With LDA (VWN), we obtain for Pb3Se2Te (P-3m1) a calculated band-gap energy of 0.31 eV. With PBEsol, we obtain for ordered Sn0.75Si0.25O2 (R-3) (under biaxial strain of +0.8% in the (0001) plane) a calculated band-gap energy of 1.16 eV.